HgCdSSe (space group P3m1), +1.5% [11-20] uniaxial strain, lateral dimensions fixed by Stillinger-Weber (force field) => strain energy per atom 1.774 meV atom⁻¹, tension-positive uniaxial stress 1.401 GPa
W2Mo intermetallic (space group P-3m1), biaxially strained by +1.5% in the (0001) plane, cell otherwise fixed by EAM (force field) => strain energy per atom 14.59 meV atom⁻¹, mean in-plane stress (negative in compression) 9.501 GPa
cubic BaZrO3 (space group Pm-3m), +1.5% uniaxial strain along [001] by DFT (PBE) => strain energy per atom 2.474 meV atom⁻¹, tension-positive uniaxial stress 3.584 GPa
low cristobalite (SiO2), -1.5% strain applied along the [001] axis by SevenNet-0 (machine-learned potential) => strain energy per atom 0.444 meV atom⁻¹, tension-positive uniaxial stress -0.620 GPa
CuGaS2 (space group P3m1), +2% biaxial strain in the (0001) plane, other dimensions held by PET-OMat-S (machine-learned potential) => strain energy per atom 7.792 meV atom⁻¹, mean in-plane stress (negative in compression) 3.051 GPa
Sn2GeC (space group I2_12_12_1), under biaxial strain of +3.6% in the (001) plane by PET-OMAD-S (machine-learned potential) => strain energy per atom 14.16 meV atom⁻¹, mean in-plane stress (negative in compression) 2.756 GPa
Al4P3As (space group Cm), -1.2% strain applied along the [010] axis by GFN1-xTB (tight binding) => strain energy per atom 0.955 meV atom⁻¹, tension-positive uniaxial stress -1.204 GPa
Bi3SbTe6 (space group Pm), under biaxial strain of +4.5% in the (001) plane by GFN1-xTB (tight binding) => strain energy per atom 21.36 meV atom⁻¹, mean in-plane stress (negative in compression) 2.455 GPa
18R-ZnS (space group R3m), +0.5% uniaxial strain along [0001] by PET-MAD-S 1.6 (machine-learned potential) => strain energy per atom 0.191 meV atom⁻¹, tension-positive uniaxial stress 0.612 GPa
CuPt-ordered GaInAs2, biaxially strained by +2.4% in the (0001) plane, cell otherwise fixed by PET-OMat-S (machine-learned potential) => strain energy per atom 11.66 meV atom⁻¹, mean in-plane stress (negative in compression) 2.767 GPa
Pt2CuAl intermetallic (space group P4/mmm), +3% [110] uniaxial strain, lateral dimensions fixed by MACE-MPA-0 (machine-learned potential) => strain energy per atom 12.21 meV atom⁻¹, tension-positive uniaxial stress 8.735 GPa
GeSc2TeS3 (space group Imm2), +3.6% biaxial strain in the (001) plane, other dimensions held by DFT-LDA => strain energy per atom 26.64 meV atom⁻¹, mean in-plane stress (negative in compression) 5.394 GPa
Ge3Si (space group P-4m2), under biaxial strain of -3% in the (100) plane by PET-MAD-S 1.6 (machine-learned potential) => strain energy per atom 19.28 meV atom⁻¹, mean in-plane stress (negative in compression) -4.812 GPa
Sc4AlN5 (scandium aluminum nitride) (space group R-3m), +2.4% strain applied along the [0001] axis by DFT (PBEsol) => strain energy per atom 7.984 meV atom⁻¹, tension-positive uniaxial stress 10.30 GPa
Zn4S2SeTe (space group Pmm2), -1% biaxial strain in the (010) plane by DFT (PBEsol) => strain energy per atom 1.901 meV atom⁻¹, mean in-plane stress (negative in compression) -1.261 GPa
Bi8Te9 (bismuth telluride) (space group R-3m), biaxially strained by +2.25% in the (0001) plane, cell otherwise fixed by PBE+D3(BJ) => strain energy per atom 9.596 meV atom⁻¹, mean in-plane stress (negative in compression) 1.935 GPa